Calculations on yttrium tantalum sulfide (YTaS4) (P2/m) with rVV10 yield a formation enthalpy of -1.49 eV per atom.